{"formula": "MoNi4ReTi6", "sg": "I4/mmm", "xc": "LDA (VWN)", "remark": "doubtful: it includes the strain energy of another functional's geometry", "mixing energy relative to Ti3MoNi2 and Ti3ReNi2 in the P4/mmm structure [meV atom⁻¹]": -3.873}